{"compound": "monoclinic Ni₃Pd", "space_group": "C2/m, No. 12", "method": "MACE-MPA-0 (machine-learned potential)", "B0 [GPa]": 192}
{"compound": "trigonal Cd₂AsI", "space_group": "P3m1, No. 156", "method": "PET-OMat-S+D3(BJ) (machine-learned potential)", "B0 [GPa]": 28}
{"compound": "zinc-blende SiGe", "space_group": "F-43m", "method": "LDA", "B0 [GPa]": 86}
{"compound": "HfAl", "space_group": "P4/mmm", "method": "PBEsol", "B0 [GPa]": 118}
{"compound": "Sc3Tl", "space_group": "Pm-3m", "method": "PBE", "B0 [GPa]": 60}
{"compound": "cubic Hg₄Te₃Se", "space_group": "P4̄3m, No. 215", "method": "LDA", "B0 [GPa]": 49}
{"compound": "HfZrNbN3", "space_group": "P3m1", "method": "PET-OMat-S (machine-learned potential)", "B0 [GPa]": 255}
{"compound": "Ta2CSi", "space_group": "Pmc21", "method": "PET-OMAD-S (machine-learned potential)", "remark": "doubtful: it relaxed to a cell whose proportions differ from the given one's by over 8%", "B0 [GPa]": 169}
{"compound": "orthorhombic CSi₃", "space_group": "Fmm2, No. 42", "method": "PET-OMat-S (machine-learned potential)", "B0 [GPa]": 119}
{"compound": "tetragonal Sc₄InN₅", "space_group": "I4/mmm, No. 139", "method": "SevenNet-l3i5+D3(BJ) (machine-learned potential)", "B0 [GPa]": 203}
{"compound": "tetragonal CaSnO₂", "space_group": "P4mm, No. 99", "method": "PET-OMat-S (machine-learned potential)", "B0 [GPa]": 25}
{"compound": "monoclinic HfRuTi₂O₈", "space_group": "C2/m, No. 12", "method": "MACE-MPA-0 (machine-learned potential)", "B0 [GPa]": 204}
{"compound": "tetragonal TiNbRuCo", "space_group": "P4mm, No. 99", "method": "PET-OMat-S (machine-learned potential)", "B0 [GPa]": 186}
{"compound": "monoclinic Ti₃Mo₄", "space_group": "C2/m, No. 12", "method": "PET-OMAD-S (machine-learned potential)", "B0 [GPa]": 173}
{"compound": "hexagonal diamond elemental silicon", "space_group": "P6₃/mmc, No. 194", "method": "LDA", "B0 [GPa]": 97, "measured": "Si (phase not stated): bulk modulus 97.8 GPa (isothermal, zero pressure)"}
{"compound": "cubic Ag (metallic silver)", "space_group": "Fm3̄m, No. 225", "method": "PBEsol", "B0 [GPa]": 119, "measured": "bulk modulus 101 GPa"}